crystal & system & functional & remark & energy of the initial structure minus the summed energies of a lone neutral dangling bond, a gas-phase H$_{2}$ molecule and a hole at the GaAs VB maximum [eV] \\
\hline
a Ga dangling bond (backed by three As) near the interface of HfO2 on GaAs(110) & 1.0 Å into the GaAs from interface 1, the upper (110) face of GaAs against HfO2, total charge +1, reaction: Ga-H + H on an anion → bare Ga + H2 & HISS & one path at one site in one model; the reactants have a lower arrangement; not checked against measurements & -1.37 \\